First-principles data

Compound; Symmetry; Method; Lightness (L*); CIE a*; b*; Chroma C*
AlTe2Zr6; P-62m; r²SCAN; 79; 4; 11; 12
B2CeRh3; P6/mmm; r²SCAN; 77; 3; 3; 4